At the r2SCAN+rVV10 level, a sheet of W2Mo3S5Se5 in Cm (2 layers) (remark: doubtful) shows a VBM depth below vacuum of 5.57 eV.